* Sb3O4Br in #123: r2SCAN electron effective mass m* 0.27 m_0
* LaYO2BrI in Imm2: LDA electron effective mass m* 0.68 m_0
* GaPbIO6 in #149: r2SCAN electron effective mass m* 0.51 m_0
* NaPdO6Br in #149: LDA electron effective mass m* 1.21 m_0
* CuInSiS4 in I-4: PBEsol electron effective mass m* 0.26 m_0
* ZnSnF6 in #149: HSE06 electron effective mass m* 0.50 m_0
* ordered In0.25Al0.75P in #6: LDA (remark: doubtful) electron effective mass m* 0.32 m_0
* ZrTiSnS6 in #156: r2SCAN+D3(BJ) (remark: doubtful) electron effective mass m* 0.97 m_0
* Zn2TiGeO6 in #146: HISS electron effective mass m* 1.51 m_0
* InGa3S2Te4 in #1: PBEsol electron effective mass m* 0.22 m_0
* Y3Sc2In2N7 in #139: r2SCAN electron effective mass m* 0.27 m_0
* NaGaSi in #194: r2SCAN electron effective mass m* 0.41 m_0
* Al4PAs3 in P-4m2: PBEsol electron effective mass m* 0.30 m_0
* K5H3F2 in C2/m: rev-vdW-DF2 electron effective mass m* 0.94 m_0
* MgCu2HfTe4 in #121: r2SCAN electron effective mass m* 0.45 m_0
* MgAgScTe3 in Cm: vdW-DF electron effective mass m* 1.09 m_0
* Ga5AlPAs5 in #156: rev-vdW-DF2 electron effective mass m* 0.06 m_0
* BaLaNO in R3m: PBEsol electron effective mass m* 0.76 m_0
* BaAgAuTe2 in Cmme: PBEsol (remark: doubtful: the gap is so narrow that the bands may be inverted) electron effective mass m* 0.21 m_0
* Na2ZnSiSe2S2 in #5: PBEsol electron effective mass m* 0.24 m_0
* Be2Zn2STe3 in #25: HISS electron effective mass m* 0.38 m_0
* Al6P2As3Sb in #115: AK13 (remark: doubtful) electron effective mass m* 0.48 m_0
* Be4CdZn3S8 in #156: r2SCAN electron effective mass m* 0.50 m_0
* Li2SiSe3 in Imm2: LAK electron effective mass m* 0.41 m_0
* Ag2SiSe2Te in #36: PBEsol electron effective mass m* 0.08 m_0
* Sr2PbS3 in #164: r2SCAN electron effective mass m* 0.35 m_0
* Ba2CdAl2O6 in #12: PBEsol electron effective mass m* 0.34 m_0
* AgCuAl2Te4 in #121: LDA electron effective mass m* 0.10 m_0
* RbAg2H2F in #139: LDA electron effective mass m* 0.50 m_0
* LiCa2SbO in P4/mmm: r2SCAN+D3(BJ) electron effective mass m* 0.15 m_0
* MgBeZn4Te6 in #156: LAK electron effective mass m* 0.15 m_0
* Ca2LaNbO6 in #148: r2SCAN electron effective mass m* 1.05 m_0